First-principles data

Holes in CaSnSeS (Pmm2) was studied in r²SCAN + SOC (remark: The undoped crystal's own electrons and holes change the coefficient by 10 μV/K or more up to 10¹⁸ per cm³ at 300 K, up to 10¹⁹ at 600 K and up to 10¹⁹ at 900 K, and the second set's often at heavier doping and lower temperature too. Those values hang on the gap, and on giving electrons and holes the same relaxation time. r2SCAN usually makes a gap too narrow. HSE06 gives these bands a gap of 0.13 eV), where its highest power factor over relaxation time (300 K) equals 3.6 ×10¹⁰ W/(m K² s), its highest power factor over relaxation time (600 K) equals 17 ×10¹⁰ W/(m K² s) and its highest power factor over relaxation time (900 K) equals 39 ×10¹⁰ W/(m K² s).
Within r²SCAN+U, Y3VO6 (R-3) is found to have a rms displacement along one axis at 0 K (Y) of 0.034 Å, a rms displacement along one axis at 0 K (V) of 0.038 Å and a rms displacement along one axis at 0 K (O) of 0.056 Å.
Within r²SCAN+rVV10, monoclinic RbAuCl$_{4}$ (C2/c) (evaluated at temperature T = 300 K) is found to have a frequency below which heat is carried in 100 nm grains (50%) of 27 cm-1 and a frequency below which heat is carried in 100 nm grains (90%) of 73 cm-1.
Within DFT (r2SCAN), tetragonal Li$_{2}$CaSiO$_{4}$ (I$\bar{4}$2m) is found to have a rms displacement at 298 K (O, c) of 0.093 Å and a rms displacement at 298 K (O, perpendicular to c) of 0.077 Å.
tetragonal Be$_{2}$GeSiP$_{4}$ (I$\bar{4}$) was studied in r²SCAN + SOC, where its undoped conductivity over relaxation time (600 K) equals 0.00014 ×10¹⁸ per Ω m s and its undoped conductivity over relaxation time (900 K) equals 0.0091 ×10¹⁸ per Ω m s.
Within DFT (r2SCAN), CsAc3F10 (Fm-3m) (at 300 K) is found to have a lattice thermal conductivity of 1.1 W/(m K), an isotopically pure lattice thermal conductivity of 1.1 W/(m K), a lattice thermal conductivity in 100 nm grains of 0.94 W/(m K), a lattice thermal diffusivity of 0.56 mm²/s, an isochoric heat capacity of 2.02 MJ/(m³ K) and a heat capacity weighted anharmonic linewidth percent of frequency of 7.1.
Within r²SCAN+U, orthorhombic Mg$_{14}$ZnMnO$_{16}$ (Pmmm) (evaluated at temperature T = 300 K) is found to have a frequency below which heat is carried in 100 nm grains (50%) of 171 cm-1 and a frequency below which heat is carried in 100 nm grains (90%) of 396 cm-1.
Within DFT (r2SCAN), tetragonal ZnInAlS$_{4}$ (I$\bar{4}$) (remark: signs depend on the cell's orientation) is found to have a piezoelectric strain coefficient (d14) of 6.5 pC/N, a piezoelectric strain coefficient (d15) of 1.7 pC/N, a piezoelectric strain coefficient (d31) of 1.5 pC/N and a piezoelectric strain coefficient (d36) of 5.3 pC/N.
Within DFT (r2SCAN), tetragonal Na$_{5}$Pr$_{4}$Ge$_{4}$O$_{16}$F (I$\bar{4}$) (evaluated at temperature T = 300 K) is found to have a frequency below which heat is carried (50%) of 39 cm-1 and a frequency below which heat is carried (90%) of 196 cm-1.
Within r²SCAN + SOC, holes in AgGaTe2 (P-4m2) (remark: The undoped crystal's own electrons and holes change the coefficient by 10 μV/K or more up to 10¹⁹ per cm³ at 300 K, up to 10¹⁹ at 600 K and up to 10²⁰ at 900 K, and the second set's often at heavier doping and lower temperature too. Those values, of which some even have their sign reversed, hang on the gap, and on giving electrons and holes the same relaxation time. r2SCAN usually makes a gap too narrow. HSE06 gives these bands a gap of 0.31 eV) is found to have a Seebeck coefficient at 300 K (doping 1e+18 per cm³) of -5 μV/K, a Seebeck coefficient at 300 K (doping 1e+19 per cm³) of 162 μV/K, a Seebeck coefficient at 300 K (doping 1e+20 per cm³) of 104 μV/K and a Seebeck coefficient at 300 K (doping 1e+21 per cm³) of 40 μV/K.
Hole carriers in orthorhombic Ba$_{2}$YInS$_{5}$ (Cmc2$_{1}$) was studied in r²SCAN + SOC, where its Seebeck coefficient at 900 K (doping 1e+18 per cm³) equals 741 μV/K, its Seebeck coefficient at 900 K (doping 1e+19 per cm³) equals 543 μV/K, its Seebeck coefficient at 900 K (doping 1e+20 per cm³) equals 348 μV/K and its Seebeck coefficient at 900 K (doping 1e+21 per cm³) equals 171 μV/K.
Hole carriers in monoclinic Cs$_{2}$UO$_{2}$Br$_{4}$ (P2$_{1}$/c) was studied in r²SCAN + SOC (remark: The holes are so heavy that they may hop rather than move in bands, which the calculation assumes), where its Seebeck coefficient at 600 K (doping 1e+18 per cm³) equals 778 μV/K, its Seebeck coefficient at 600 K (doping 1e+19 per cm³) equals 580 μV/K, its Seebeck coefficient at 600 K (doping 1e+20 per cm³) equals 382 μV/K and its Seebeck coefficient at 600 K (doping 1e+21 per cm³) equals 184 μV/K.
TmPO4 (I41/amd) (at 300 K) was studied in DFT (r2SCAN), where its frequency below which heat is carried in 100 nm grains (50%) equals 88 cm-1 and its frequency below which heat is carried in 100 nm grains (90%) equals 205 cm-1.
trigonal CaCd$_{2}$P$_{2}$ (P$\bar{3}$m1) (evaluated at temperature T = 300 K) was studied in DFT (r2SCAN), where its lattice thermal conductivity (a) equals 3.8 W/(m K), its lattice thermal conductivity (b) equals 3.8 W/(m K) and its lattice thermal conductivity (c) equals 2.9 W/(m K).
Hole carriers in triclinic AgBiP$_{2}$S$_{6}$ (P$\bar{1}$) was studied in r²SCAN + SOC (remark: The undoped crystal's own electrons and holes change the coefficient by 10 μV/K or more up to 10¹⁸ per cm³ at 900 K, and the second set's often at heavier doping and lower temperature too. Those values hang on the gap, and on giving electrons and holes the same relaxation time. r2SCAN usually makes a gap too narrow. HSE06 gives these bands a gap of 1.56 eV), where its Seebeck coefficient at 900 K (doping 1e+18 per cm³) equals 453 μV/K, its Seebeck coefficient at 900 K (doping 1e+19 per cm³) equals 509 μV/K, its Seebeck coefficient at 900 K (doping 1e+20 per cm³) equals 314 μV/K and its Seebeck coefficient at 900 K (doping 1e+21 per cm³) equals 118 μV/K.
Within r²SCAN+U, monoclinic Zn$_{2}$Mn$_{3}$O$_{8}$ (C2/m) (evaluated at temperature T = 600 K) is found to have a lattice thermal conductivity within one 100 nm grain (a) of 2.9 W/(m K), a lattice thermal conductivity within one 100 nm grain (b) of 4.7 W/(m K) and a lattice thermal conductivity within one 100 nm grain (c) of 5.5 W/(m K).